Calculations on C15 Mo<sub>2</sub>Zr in Fd-3m (r2SCAN-optimized geometry) with LAK + Boltzmann transport with a constant mean free path (remark: the same calculation in r2SCAN missed its lab check) yield an ordinary low-field Hall coefficient R<sub>H</sub> at 295 K (negative for electrons) of 0.126 ×10⁻¹⁰ m³/C. Calculations on an unsupported 3-cation-layer (111) slab cleaved from ferroelectric o-ZrO<sub>2</sub> (Pca21) (polar direction c, 46 Å² surface cell with 1 H⁺ attached to the negative face and 1 OH⁻ to the positive face) with one-shot HSE06 on r²SCAN+rVV10 orbitals and geometries (remark: not checked against measurements; sensitive to the arrangement of H) yield a ΔIP vs. bare film (bulk VBM reference, mean of both surfaces) of -0.56 eV.